[r2SCAN+rVV10] orthorhombic NiTaGe (#62), (010) surface plane, 7.5 Å thick layer: E_vac − E_F = 4.78 eV
[rev-vdW-DF2] tetragonal Ga2ZnRh4Mg (#123), V_{Ga}[0] center (site 2 of 2), 32 atoms per supercell: DOS within ~0.4 eV of E_F = 0.494 states/eV per atom
[HISS] trigonal Al6PdLa2 (#164), (10-10) surface plane, 15.7 Å thick layer: E_vac − E_F = 3.09 eV
[MACE-MPA-0 (machine-learned potential)] monoclinic Zn2Ba2Se3S (#6): volume = 35.9 Å³ per atom
[PET-OMat-S (machine-learned potential)] orthorhombic Ir3MoTi2Si3 (#38): heat of formation = -0.81 eV per atom
[DFT (LDA)] orthorhombic AlCrZnS4 (#74): calculated largest E_g near the Fermi energy = 0.544 eV, calculated E_LUMO − E_HOMO = 0.544 eV
[DFT-r2SCAN] MgHgCdTe3 (P3m1), Cu substituting for Cd (site 2 of 2), 16.7% Cu (remark: doubtful): calculated largest E_g near the Fermi energy = 0.538 eV
[SevenNet-l3i5 (machine-learned potential)] orthorhombic Al4NiCu3Rh4 (#38): Debye characteristic temperature from elastic data = 229.7 K
[DFT-HSE06] NaO2Br (P21/c), (010) surface, 17.0 Å film: calculated minimum direct energy gap = 3.692 eV
[DFT-r2SCAN] MgRhIn2 (Cmcm), (001) surface, 12.6 Å film: E_vac − E_F = 3.97 eV
[DFT-PBEsol] rhombohedral RhTeS2 (#166), (11-20) surface plane, 3.5 Å thick layer (remark: doubtful): DOS within ~0.2 eV of E_F = 0.644 states/eV per atom
[BLYP] MgIrNiGa (F-43m) (remark: doubtful: it includes the strain energy of another functional's geometry): heat of formation = -0.38 eV per atom
[MS2] tetragonal LiCsCl2 (#129), (100) surface plane, 12.1 Å thick layer (remark: doubtful: it includes the strain energy of another functional's geometry): surface formation energy = 0.21 J m⁻²
[DFT-PBEsol] monoclinic VLiF6 (#12), O_{F} center (site 2 of 2), 16.7% O substitution: M_tot per cell = 1 μ_B, largest on-site spin moment = 0.658 μ_B
[DFT-HSE06] monoclinic Ti3HfMg2O10 (#8), V_{Ti}[0] center (site 3 of 3), 48 atoms per supercell: calculated largest E_g near the Fermi energy = 2.272 eV, calculated E_LUMO − E_HOMO = 2.272 eV, M_tot per cell = 0.000 μ_B, largest on-site spin moment = 0.784 μ_B
[DFT (LDA)] monoclinic Ga5Mg (#12), (110) surface plane, 3.7 Å thick layer (remark: doubtful: it includes the strain energy of another functional's geometry): surface formation energy = 0.82 J m⁻²
[DFT-r2SCAN] hexagonal Ga5PdSc3 (#189), Pb_{Ga} center (12-fold site), 6.67% Pb substitution: DOS within ~0.4 eV of E_F = 0.308 states/eV per atom
[DFT-HSE06] orthorhombic RhNbAs2 (#62), (100) surface plane, 8.5 Å thick layer: DOS within ~0.2 eV of E_F = 0.414 states/eV per atom
[MACE-MPA-0 (machine-learned potential)] In3Au2Sb2P3 (Cm): B_0 = 63 GPa
[r2SCAN+D3(BJ)-ATM] trigonal V2Pd3S8 (#164), isolated sheet, 1-layer: electron affinity (EA) = 5.16 eV
[DFT-r2SCAN] tetragonal Al4PdSi (#141), (110) surface plane, 4.2 Å thick layer: DOS within ~0.2 eV of E_F = 0.391 states/eV per atom
[DFT-PBEsol] monoclinic RaSb2O6 (#12) (remark: doubtful: the cell isn't fully relaxed): conduction-band effective mass = 0.38 m_0
[DFT-PBEsol] Cs2PdS2 (Immm), (010) surface, 14.7 Å film: ionization energy = 3.71 eV
[PBEsol+D3(BJ)] wurtzite gallium(III) arsenide, Ca_{Ga} center, substituted fraction x = 1/18 (remark: doubtful): M_tot per cell = 0.020 μ_B, largest on-site spin moment = 0.001 μ_B